DFT results

1. Ti<sub>3</sub>Mo<sub>4</sub> in I4/mmm, no. 139: MACE-MPA-0 (machine-learned potential) bulk modulus 183 GPa
2. Pt<sub>2</sub>Al in Pmma, no. 51, +3% (001) biaxial strain: r²SCAN mean density of states in a window of roughly ±0.4 eV centred on E<sub>F</sub> 0.266 states/eV per atom, strain energy per atom 28.90 meV/atom, average in-plane normal stress (+ tensile, − compressive) 9.944 GPa
3. Ga2AlP3 in Cm, at 4 GPa: GLLB-SC hole effective mass m<sub>h</sub>* harmonically averaged over directions 0.368 mₑ
4. C3H3BrN2S3 in P21/m: rVV10 V/N 16.0 Å³/atom
5. RbNCO in R3m, on the lattice of KNCO: GGA-PBEsol lowest Γ-point phonon frequency excluding acoustic modes (imaginary reported as negative) 145.3 1/cm, average high-frequency dielectric constant 2.240, directionally averaged long-wavelength refractive index 1.497, birefringence (n<sub>e</sub> − n<sub>o</sub>) 0.244
6. SrGeN2O8 in C2/m: SOGGA11 electron effective mass m* 0.57 mₑ
7. Ti<sub>4</sub>AgAl<sub>5</sub> in P4/mmm, no. 123: EAM (force field) G<sub>Hill</sub> 22.31 GPa, Young's modulus (Voigt–Reuss–Hill average) 60.68 GPa, C<sub>11</sub> 135.9 GPa, C<sub>12</sub> 45.59 GPa, C<sub>13</sub> 58.64 GPa, C<sub>33</sub> 75.03 GPa
8. Pt<sub>2</sub>ZnIn<sub>2</sub> in P-3m1, no. 164, at 8 GPa: vdW-DF3-opt2 mean density of states in a window of roughly ±0.2 eV centred on E<sub>F</sub> 0.277 states/eV per atom
9. V<sub>2</sub>CrMn<sub>3</sub> in R-3m, no. 166: r²SCAN lowest Γ-point phonon frequency excluding acoustic modes (imaginary reported as negative) 166.2 1/cm
10. Zr<sub>4</sub>CrN<sub>5</sub> in R-3m, no. 166, +3.6% uniaxial deformation along [0001]: GGA-PBEsol lattice constant a 3.153 Å, lattice parameter c 39.28 Å, calculated density 7.171 g cm⁻³, nearest-neighbor distance averaged over all atoms 2.226 Å, minimum first-shell distance around N 2.122 Å, longest N–neighbour distance in the first coordination sphere 2.292 Å
11. Sc<sub>2</sub>Al<sub>3</sub>InN<sub>6</sub> in P1, no. 1: GGA-PBEsol (remark: doubtful) hole effective mass m<sub>h</sub>* harmonically averaged over directions 1.895 mₑ
12. Fe<sub>4</sub>Ga<sub>5</sub>Si<sub>3</sub> in C2, no. 5: GGA-PBEsol heat of formation -0.11 eV/atom
13. Co2Ru2GeSi in P4mm, tetragonal: TM (remark: doubtful) V/N 13.4 Å³/atom
14. YCu<sub>2</sub>Sn<sub>2</sub> in P4/nmm, no. 129, +2% (001) biaxial strain: r²SCAN V/N 20.6 Å³/atom
15. MnAl<sub>2</sub>TiO<sub>6</sub> in R3, no. 146, +0.5% (0001) biaxial strain: LC-ωPBE (remark: not the ground state) maximum atom-resolved spin moment 4.322 μ_B
16. Hf<sub>2</sub>MnPt<sub>9</sub> in P4/mmm, no. 123: rSCAN mean density of states in a window of roughly ±0.4 eV centred on E<sub>F</sub> 0.502 states/eV per atom, spin polarization near E<sub>F</sub> 11.00 %, maximum atom-resolved spin moment 4.166 μ_B